Calculated properties

Cs3HF2 (I4/mmm) | r2SCAN+rVV10 | electrons per atom (filled shells, Cs 5p) 5.9 | band centre from the valence band top (filled shells, Cs 5p) -8.34 eV | electrons per atom (filled shells, H 1s) 1.6 | band centre from the valence band top (filled shells, H 1s) -0.63 eV | electrons per atom (filled shells, F 2p) 5.8 | band centre from the valence band top (filled shells, F 2p) -3.45 eV
ZrCoCuAl (F-43m) | r2SCAN | colour CIELAB (L*) 73 | colour CIELAB (a*) -1 | colour CIELAB (b*) 2 | colour CIELAB (C*) 2
Sb2Se3 (P2_1/m) | r2SCAN+rVV10 | mean Bader basin volume (Sb) 23.3 Å³ | mean Bader basin volume (Se) 31.4 Å³
Sr8Mg2Ag (C2/m) | r2SCAN | formation energy -0.02 eV per atom